DFT results

formula & symmetry & system & method & electron affinity [eV] \\
\hline
AlBN2 & Pmc21 & (010) surface, 5.0 Å film & HSE06 hybrid DFT & 3.5 \\